First-principles data

RuV8 [No. 139] was studied in r²SCAN, where its mean E_vac for a set of vacancies equals 2.81 eV. Within r²SCAN, Mn3SiTa2 [No. 194] is found to have a mean E_vac for a set of vacancies of 2.93 eV. Within r²SCAN, CuFe2Ni9 [No. 123] is found to have a mean E_vac for a set of vacancies of 1.66 eV. Within r²SCAN, AlFeGe [No. 107] is found to have a mean E_vac for a set of vacancies of 0.53 eV. NbSiZr [No. 62] was studied in r²SCAN, where its mean E_vac for a set of vacancies equals 3.31 eV. Within r²SCAN, Ge2LaMn2 [No. 139] is found to have a mean E_vac for a set of vacancies of 1.61 eV. Fe8Ni [No. 148] was studied in r²SCAN, where its mean E_vac for a set of vacancies equals 1.93 eV. Within r²SCAN, NiSr2 [No. 62] is found to have a mean E_vac for a set of vacancies of 1.30 eV. Within r²SCAN, CuMn2Pd5 [No. 139] is found to have a mean E_vac for a set of vacancies of 1.41 eV. Within r2SCAN+rVV10, CuSb3Sn2 [No. 9] is found to have a mean E_vac for a set of vacancies of 1.16 eV. Rh4Ru3 [No. 139] was studied in r²SCAN, where its mean E_vac for a set of vacancies equals 2.10 eV. Ge4NaNi6 [No. 187] was studied in r²SCAN, where its mean E_vac for a set of vacancies equals 1.01 eV. Within r²SCAN, Cu2YZn9 [No. 141] is found to have a mean E_vac for a set of vacancies of 1.31 eV. Within r²SCAN, PtSr2Zn3 [No. 8] is found to have a mean E_vac for a set of vacancies of 0.85 eV. Within r²SCAN, Fe3Sc2Si [No. 194] is found to have a mean E_vac for a set of vacancies of 2.68 eV. Within r²SCAN, InMgPd6 [No. 107] is found to have a mean E_vac for a set of vacancies of 1.11 eV. Within r²SCAN, Co5Mn [No. 164] is found to have a mean E_vac for a set of vacancies of 1.51 eV. Fe3IrSc2 [No. 166] was studied in r²SCAN, where its mean E_vac for a set of vacancies equals 2.93 eV. HfZnAl2 [P4/mmm] was studied in r²SCAN, where its mean E_vac for a set of vacancies equals 1.48 eV. Within r²SCAN, Rh5Sc2Sn [No. 55] is found to have a mean E_vac for a set of vacancies of 1.97 eV. MgCu2-type Fe2Y was studied in r²SCAN, where its mean E_vac for a set of vacancies equals 1.47 eV. Within r2SCAN+rVV10, CuRh2Sm2 [No. 71] is found to have a mean E_vac for a set of vacancies of 1.74 eV. Heusler Co2GaHf was studied in r²SCAN, where its mean E_vac for a set of vacancies equals 1.27 eV. Within r²SCAN, Al5BaSr2 [No. 194] is found to have a mean E_vac for a set of vacancies of 1.14 eV.